Calculated properties

We ran LDA on LaYCuZn in F-43m and found that its DOS near EF (about ±0.2 eV) is 1.012 states/eV per atom and its mean magnitude of the group velocity on the Fermi surface is 3.157 10⁵ m/s.
We ran HISS on L12 Au₃Cu (+3.6% shear strain between [110] and [001]) (remark: doubtful: the k-mesh, or the interpolation on it, may be too coarse) and found that its DOS near EF (about ±0.2 eV) is 0.249 states/eV per atom and its mean magnitude of the group velocity on the Fermi surface is 10.70 10⁵ m/s.
We ran r2SCAN on Ag2In in C2/m (on the lattice of Mg2In) and found that its DOS near EF (about ±0.2 eV) is 0.329 states/eV per atom, its directionally averaged bare plasma frequency is 7.572 eV and its direction-averaged ρλ is 11.02 10⁻¹⁶ Ω m².
When rhombohedral CuSc₂O in R3m, no. 160 (+3% biaxial strain in the (0001) plane) is calculated with r2SCAN-L, the DOS near EF (about ±0.2 eV) is 0.702 states/eV per atom, the mean magnitude of the group velocity on the Fermi surface is 2.260 10⁵ m/s, the strain-induced change in total energy is 13.62 meV per atom and the average of the two in-plane principal stresses (tension taken as positive) is 5.135 GPa.
When trigonal CaScNi₂As₂ in P-3m1, no. 164 is calculated with optB86b-vdW, the DOS near EF (about ±0.2 eV) is 0.648 states/eV per atom.
When tetragonal Fe₆ZnSi in P4/mmm, no. 123 (on the lattice of Fe6SnSi) is calculated with PBEsol+SOC, the DOS near EF (about ±0.2 eV) is 0.886 states/eV per atom, the maximum local spin moment is 2.457 μB and the magnitude of the largest atomic orbital magnetic moment is 0.065 μB.
When monoclinic TiHfMoSi₆ in P2, no. 3 is calculated with PBEsol, the DOS near EF (about ±0.2 eV) is 0.265 states/eV per atom, the G_VRH is 134.7 GPa, the Hill Young's modulus EH is 319.8 GPa, the VRH Poisson's ratio is 0.187, the longitudinal sound velocity vl (polycrystalline) is 7.412 km s⁻¹ and the polycrystalline shear wave velocity is 4.600 km s⁻¹.
When Sr4ZnAl in P4/mmm (on the lattice of Ca4ZnAl) is calculated with SCAN+rVV10 (remark: doubtful), the DOS near EF (about ±0.2 eV) is 0.527 states/eV per atom.
We ran LDA on tetragonal KF₂ in I4/mmm, no. 139 and found that its DOS near EF (about ±0.2 eV) is 1.538 states/eV per atom and its mean magnitude of the group velocity on the Fermi surface is 0.783 10⁵ m/s.
We ran optB88-vdW on Zr4Ag3In in P4/mmm and found that its DOS near EF (about ±0.2 eV) is 0.990 states/eV per atom.
We ran AM05 on tetragonal CoPdCu₂N in P4/mmm, no. 123 (-4.5% biaxial strain in the (001) plane, other dimensions held) (remark: doubtful) and found that its DOS near EF (about ±0.2 eV) is 0.654 states/eV per atom and its strain-induced change in total energy is 71.19 meV per atom.
We ran HISS+SOC on tetragonal AuAgCu in I4mm, no. 107 and found that its DOS near EF (about ±0.2 eV) is 0.188 states/eV per atom and its mean magnitude of the group velocity on the Fermi surface is 14.11 10⁵ m/s.